DFT results

Calculations on interstitial C in cubic Sc2O3 [Ia-3] (in the growth that favours it most) with r2SCAN with HSE06 band edges (remark: further charges may be stable) yield a formation energy in the +4 charge state with the Fermi level at the valence band maximum of -5.53 eV, a formation energy in the +3 charge state with the Fermi level at the valence band maximum of -2.76 eV, a formation energy in the +1 charge state with the Fermi level at the valence band maximum of 2.41 eV and a formation energy in the 0 charge state with the Fermi level at the valence band maximum of 6.06 eV.